Computed values

compound; theory; remark; valence offset (film less substrate) [eV]; conduction offset (film less substrate) [eV]
Pnma CaSnO3(001) on P42/mnm SnO2(100); r2SCAN+rVV10 with HSE06 band edges; -; -0.388; 0.967
lead chloride (001) [Pnma]/barium disilicate (100) [Pnma] heterointerface; r2SCAN+rVV10 with HSE06 band edges; -; 0.0465; -2.38
zinc sulfide (110) [F-43m]/lead telluride (100) [Fm-3m] heterointerface, fit 2; r2SCAN+rVV10 with HSE06 band edges; -; -1.52; 1.50
zinc oxide (10-10) [P6_3mc]/gadolinium vanadate (110) [I4_1/amd] heterointerface; r2SCAN+rVV10 with HSE06 band edges; 4f levels left out; 0.852; -1.09
Pna21 MgSiN2(010) on F-43m BN(100), fit 2; r2SCAN+rVV10 with HSE06 band edges; -; -0.898; -1.10
Pm-3m SrTiO3(100) on Pnma CaTiO3(010); r2SCAN+rVV10 with HSE06 band edges; -; 0.509; -0.0816
sodium sulfide (111) [Fm-3m]/BaMg2As2 (0001) [P-3m1] heterointerface; r2SCAN+rVV10 with HSE06 band edges; -; -1.88; 0.136
barium molybdate (101) [I4_1/a]/cadmium selenide (10-10) [P6_3mc] heterointerface; r2SCAN+rVV10 with HSE06 band edges; -; -2.22; 1.85
lanthanum aluminate (10-14) [R-3c]/copper indium sulfide (110) [I-42d] heterointerface; r2SCAN+rVV10 with HSE06 band edges; -; -2.51; 1.54
lithium iodide (100) [Fm-3m]/TmNiSb (110) [F-43m] heterointerface; r2SCAN+rVV10 with HSE06 band edges; 4f levels left out; -3.19; 1.39
silica (10-10) [P3_221]/yttrium tantalate (001) [P2/c] heterointerface; r2SCAN+rVV10 with HSE06 band edges; -; -1.26; 0.971
gadolinium titanate (110) [Fd-3m]/silica (100) [I-42d] heterointerface; r2SCAN+rVV10 with HSE06 band edges; 4f levels left out; 0.858; -2.48